DFT results

| Crystal | Case | Theory | Remark | Molecular adsorption energy (negative if bound) [eV] |
|---|---|---|---|---|
| bare Mo(110) | tetrakis(dimethylamido)hafnium adsorbed on a full inhibitor layer of butylphosphonic acid (bound by BuPO3H2 → PC4H10O3* + ½ H2; 5.9 per nm²), 1.54 nm² cell | r2SCAN+rVV10 | not checked against measurements | -0.55 |
| pristine Ru(0001) | isopropoxodimethylaluminium adsorbed on a full inhibitor layer of bis(dimethylamino)dimethylsilane (bound by SiMe2(NMe2)2 → SiC6H17N2* + ½ H2; 1.9 per nm²), less one molecule per cell,, 1.57 nm² periodic slab model | r2SCAN+rVV10 | not checked against measurements | -2.37 |
| SiOCH, modeled as methylated amorphous SiO₂ with 2.8 Si-CH₃ and 1.4 OH per nm² | RuO4 adsorbed on a full inhibitor layer of pivalic acid (bound by tBuCOOH + OH* → C5H9O2* + H2O; 0.7 per nm²), 1.45 nm² periodic slab model | r2SCAN+rVV10 | not checked against measurements; one patch of a glass that a learned potential made; the slab may have a lower form | -0.61 |
| amorphous HfO₂ with 6.7×10¹⁴ OH/cm² | ethanol adsorbed, 1.19 nm² periodic slab model | rev-vdW-DF2//r2SCAN+rVV10 | not checked against measurements; one patch of a glass that a learned potential made | -1.04 |
| amorphous MoO₃ with 4.1 × 10¹⁴ OH/cm² (model of Mo native oxide) | tetrakis(dimethylamido)hafnium adsorbed, 1.46 nm² periodic slab model | r2SCAN+rVV10 | not checked against measurements; an electron probably moves on adsorption; one patch of a glass that a learned potential made | -2.20 |
| amorphous Al2O3 with 7.2 OH per nm² | Mo(C6H6)2 adsorbed on a full inhibitor layer of (dimethylamino)trimethylsilane (bound by SiMe3(NMe2) + H* → SiC3H9* + C2H7N; 2.7 per nm²), 1.11 nm² cell | HSE06-D3(BJ)//r2SCAN+rVV10 | not checked against measurements; a structure isn't fully relaxed; one patch of a glass that a learned potential made; the slab has a lower form | -0.68 |
| OH-terminated a-WO₃ (4.1 OH/nm²) as a model for tungsten native oxide | bis(acetylacetonato)dioxomolybdenum adsorbed, 1.46 nm² periodic slab model | HSE06-D3(BJ)//r2SCAN+rVV10 | not checked against measurements; one patch of a glass that a learned potential made | -1.49 |
| Cu₂O(100) with 5.6 bridging OH/nm² (model of native copper oxide) | trichloro(cyclopentadienyl)hafnium adsorbed, 1.43 nm² periodic slab model | HSE06-D3(BJ)//r2SCAN+rVV10 | not checked against measurements; includes a rearrangement of the surface | -1.59 |